{"compound": "Sn-substituted Si3Ge (P-4m2, 12.5% of the Ge sublattice, dopant concentration 1.5×10²¹ cm⁻³)", "system": "long-range-ordered alloy, regularly spaced neutral dopants, constrained to the pristine r2SCAN cell, no SO coupling", "method": "HSE06 on r²SCAN geometries", "remark": "not checked against measurements", "energy of the conduction valley at 0.33 of the way from Γ to Z relative to the band edge (undoped host) [eV]": 0.180, "change on doping in the energy of the conduction valley at 0.33 of the way from Γ to Z relative to the band edge [eV]": 0.023}
{"compound": "MgAl2O4 spinel", "space_group": "Fd-3m", "system": "interstitial F", "method": "HSE06", "remark": "the guest may have taken a host atom's site; this charge state isn't settled", "distance from the F atom to its nearest neighbour, Al (charge +2) [Å]": 1.97}
{"compound": "amorphous Si3N4 surface with 4.3 NH2 nm⁻² and 4.3 NH nm⁻²", "system": "reaction N-H* + Ru(tmm)(CO)3 → N-Ru(CO)3(tmm·H)* (Ru(tmm)(CO)3 = tricarbonyl(trimethylenemethane)ruthenium) at a full inhibitor layer of methanesulfonic acid (bound by MeSO3H + NH2* → CH3SO3* + NH3; 3.4 per nm²), less one molecule per cell,, 1.16 nm² supercell, gas pressure 10 Pa", "method": "transition-state theory on r²SCAN+rVV10", "remark": "not checked against measurements; its edge-sharing tetrahedra may be unusually reactive; one patch of a glass that a learned potential made; the product can fall back, so it assumes a further step that takes 1 s; the slab has a lower form; with estimated vibrations", "log10 of the net rate per site in s⁻¹, ignoring competing reactions (150 °C)": -22.1, "log10 of the net rate per site in s⁻¹, ignoring competing reactions (250 °C)": -20.4, "log10 of the net rate per site in s⁻¹, ignoring competing reactions (350 °C)": -19.3}
{"compound": "Cu2O(100) with bridging OH at an areal density of 5.6/nm², standing in for copper's native oxide", "system": "reaction C6H11O* + H* → C6H12O at a full inhibitor layer of 3-hexyne (bound by hexyne + H* → C6H11*; 2.8 per nm²), simulation cell cross-section 1.43 nm²", "method": "r²SCAN+rVV10", "remark": "this method missed its lab check on layers' densities and losses", "activation barrier [eV]": 1.47, "reaction energy (to the adsorbed products) [eV]": 1.45, "reaction energy (to the separated products) [eV]": 2.95, "desorption energy of the gaseous product [eV]": 1.50}
{"compound": "HCl adsorbed on C-precovered Mo(110) with 5.3 C atoms per nm²", "system": "cell cross-section 1.12 nm^2", "method": "rev-vdW-DF2", "remark": "this method missed its lab check on clean surfaces; an adsorbed state may be short-lived; the layer has a lower arrangement that the search missed", "adsorption energy (negative if bound) [eV]": -0.38, "change in adsorption energy from the clean surface (positive if weaker) [eV]": -0.02}
{"compound": "isolated system of one neutral calcium atom and one neutral gallium atom", "system": "ΔE = E_pair − ΣE_atom, lowest electronic state identified", "method": "scalar-relativistic CCSD(T)", "remark": "not checked against measurements", "interaction energy (0.2 Å apart) [eV]": 11422.2, "interaction energy (0.25 Å apart) [eV]": 6964.5, "interaction energy (0.3 Å apart) [eV]": 4494.3, "interaction energy (0.35 Å apart) [eV]": 3063.0, "interaction energy (0.4 Å apart) [eV]": 2188.3, "interaction energy (0.45 Å apart) [eV]": 1603.1}
{"compound": "clean Ru(0001)", "system": "Cl atom (in Cl3Mo; bonded to Mo, and to Ru of the surface; Cl-Mo 2.48 Å, Cl-surface Ru 2.52 Å) of the adsorbed product of the step MoCl4* → MoCl3* + Cl* (earlier: MoCl5 dissociates at its bond to Cl), adsorbed at an areal density of 0.99/nm²", "method": "RPBE ΔSCF on r²SCAN+rVV10 geometries", "remark": "not checked against measurements; the product may have lower forms", "core-level Cl 2p3/2 binding-energy shift (relative to Cl bonded to H in gaseous HCl, after adding the adsorbate-free surface's work function) [eV]": -4.10}
{"compound": "surface-hydroxylated m-HfO2(-111) (2.3 OH_t and 2.3 OH_br per nm²)", "system": "Si atom (bonded to 4 Cl, and to O of the surface) of intact adsorbed SiCl4, adsorbed at an areal density of 0.76/nm²", "method": "HSE06 ΔSCF on r²SCAN+rVV10 geometries", "remark": "not checked against measurements; at best metastable, as a reacted form is lower", "core-level Si 2p3/2 binding-energy shift (relative to Si bonded to 4 Cl in gaseous SiCl4) [eV]": -1.30}